Calculated properties

At the DD-r2SCAN level, a rhodium substitutional on zirconium (Rh(Zr)) in monoclinic ZrO2 (spin-polarized, total moment 2 μB at charge state +1 and 1 μB at charge state 0) (remark: the host also self-traps holes; such values missed their lab check) shows a vertical transition energy for radiative hole capture, initial charge state 0 of 0.56 eV and a Franck-Condon photoionization energy for hole release from charge +1 of 2.26 eV.

At the scalar-relativistic MP2 level, an isolated pair of neutral P and Cd atoms (lowest electronic state found, relative to the separate atoms) (remark: not checked against measurements) shows a pair potential V(r) at r = 2.2 Å of 0.585 eV, a pair potential V(r) at r = 2.4 Å of 0.240 eV and a pair potential V(r) at r = 2.6 Å of 0.115 eV.

At the DFT-r2SCAN level, planar-constrained hexagonal h-Al0.83Sc0.17N with 8.33% of the cations replaced by Y (zero stress, one Al36Sc8Y4N48 special quasirandom structure (SQS)) (remark: not checked against measurements) shows an a-axis length of 3.421 Å and a cell length c of 4.323 Å.

At the r2SCAN+rVV10 level, one Ru atom on free-standing graphene with a six-atom hole (one ring) whose 6 rim atoms each carry one H (remark: this method missed its lab check; a lower path may be missing; an electronic state is unsure) shows an energy of the transition state for crossing the sheet, with the free atom as zero of -0.80 eV, an energy of the penetration transition state referenced to bulk Ru of 5.87 eV and an energy change from an adatom on the pristine sheet to the transition state for crossing the sheet of 0.63 eV.

According to HSE06-D3(BJ)//r2SCAN+rVV10, the etch step (*O)3Si(CH3) + HF(g) + H2O(g) → (*O)3SiF + CH4(g) + H2O(g) (HF replacing CH3, with H2O as the proton's relay) on SiO2 (amorphous, Si-CH3 coverage 4.1 nm⁻²) (initial d(Si-O) = 1.61, 1.64, 1.66 Å and d(Si-C) = 1.84 Å at the reacting Si, 1.84 Å bond broken, cell area 1.45 nm²) (remark: not checked against measurements; may include the release of crowding strain; one patch of a glass that a learned potential made; one site of one small amorphous model) has an E(separated products) − E(separated reactants) of -1.55 eV, a ΔE_rxn from isolated reactants to adsorbed products (before desorption) of -2.05 eV and a ΔE for desorbing both volatile reaction products of 0.50 eV.

According to PBE0-D3(BJ)//ωB97X-D3(BJ), the gas-phase oxidative addition of CH4 to PtCl2(CO)2 to form PtH(CH3)Cl2(CO)2 (remark: the same calculation in ωB97M-V missed its lab check on transition metals' reaction enthalpies) has a 298 K reaction enthalpy of 149.9 kJ/mol.

According to CCSD(T)//ωB97X-D3(BJ), gaseous GaEt2Cl (name: chlorodiethylgallium) has an IP_vert of 9.55 eV.

At the r2SCAN ΔSCF level, a metal with a share of the trapped electrons at interstitial H (charge -1; with two electrons trapped on metals) in amorphous multicomponent oxide with In, Ga and Zn cations in a mole ratio of 1:1:2 (remark: not checked against measurements; a learned potential made the glass; some sites may ionize in a larger cell; some sites aren't minima in HSE06; most sites include a lasting rearrangement of the glass; most sites are probably less stable than at charge +1) shows a 1σ spread of the In 3d core-level binding-energy shift over 20 sites where that atom is In of 0.28 eV.